* Ba2TlNbO6 in #148, +0.8% uniaxial strain along [0001]: HSE06 hybrid DFT electron effective mass 0.35 m_0
* Ga2AsP in Pmc21: HSE06 hybrid DFT average volume per atom 21.6 Å³ per atom
* Rb2CaMgSb2 in P-4m2: HSE06 hybrid DFT ΔEf -0.78 eV per atom
* Fr3HF2 in #164: HSEsol elastic stiffness c33 28.21 GPa, elastic stiffness c44 12.39 GPa, VRH Poisson's ratio 0.287, longitudinal sound velocity vl (polycrystalline) 2.164 km/s, transverse elastic wave velocity in the polycrystal 1.183 km/s, θD^el 127.3 K
* V3GaC in #221: DFT (PBEsol) electronic density of states near the Fermi level (within about 0.2 eV) 1.204 states/eV per atom, spin polarization P close to the Fermi level 3.59 %, VRH shear modulus G 53.27 GPa, VRH Young's modulus 147.1 GPa, elastic stiffness c11 307.3 GPa, elastic stiffness c12 155.8 GPa
* AgCd2InSe4 in #8: HSE06 hybrid DFT calculated smallest direct gap 0.752 eV
* RbNaRuF6 in #149: DFT (PBEsol) ΔEf -2.28 eV per atom
* La3AgO6 in #10: vdW-DF2 directionally averaged hole effective mass (harmonic mean) 2.955 m_0